Calculated properties

Pd3Y3Si2Ge (P-62m) by MS-B86bl => electronic density of states near the Fermi level (within about 0.4 eV) 0.496 states/eV per atom
CuAlSeTe (Cc), (010) surface, 8.2 Å film by HSE06 hybrid DFT => calculated band-gap energy 2.2 eV